DFT-r2SCAN run on trigonal Ba2Zn2O2SeTe (P3m1) (remark: without LO-TO splitting) finished: top zone-centre optical mode = 584 1/cm
MACE-MPA-0 (machine-learned potential) run on rhombohedral NaLa2FeO6 (R-3) (remark: without LO-TO splitting) finished: top zone-centre optical mode = 481 1/cm
DFT-r2SCAN run on tetragonal LaTi2MgC (P4/mmm) (remark: doubtful: the cells may be in different spin or electronic states, so their differences needn't come from the stated change; without LO-TO splitting) finished: top zone-centre optical mode = 500 1/cm
LDA+U run on cubic Sr3InO (Pm-3m) (remark: without LO-TO splitting) finished: top zone-centre optical mode = 238 1/cm
DFT-r2SCAN run on monoclinic K2CaZn2Te4 (C2/m), lattice parameters set to K2CaCd2Te4 values (remark: without LO-TO splitting) finished: top zone-centre optical mode = 204 1/cm
DFT-r2SCAN run on MoCo8 (I4/mmm) (remark: without LO-TO splitting) finished: top zone-centre optical mode = 274 1/cm
MACE-MPA-0 (machine-learned potential) run on tetragonal Sr4ZnIn (P4/mmm) (remark: without LO-TO splitting) finished: top zone-centre optical mode = 100 1/cm
DFT-r2SCAN run on trigonal In4NSb3 (P3m1) (remark: without LO-TO splitting) finished: top zone-centre optical mode = 501 1/cm
DFT-PBEsol run on GePb5C2 (P3m1) (remark: without LO-TO splitting) finished: top zone-centre optical mode = 678 1/cm
DFT-r2SCAN run on tetragonal Cd4SnS5 (I4/mmm) (remark: without LO-TO splitting) finished: top zone-centre optical mode = 268 1/cm
DFT-r2SCAN run on tetragonal ordered MgSe0.5Te0.5 (P4/mmm), [100], [001] shear strain component = +1.12% (remark: without LO-TO splitting) finished: top zone-centre optical mode = 242 1/cm
PET-OMat-S (machine-learned potential) run on cubic CaV2O4 (Fd-3m) (remark: without LO-TO splitting) finished: top zone-centre optical mode = 634 1/cm